Y3PtTeI2 (R3m), wavelength: 633, thickness: 10 by r2SCAN meta-GGA => lowest plasma energy Ep over electric-field directions 0.48 eV, median-to-maximum ratio of the plasma frequencies along the three principal axes 1, 633 nm reflectivity 21 %, LSPR quality factor −ε′/ε″ (λ = 633 nm) 0.00, L* 45, CIELAB red–green component 17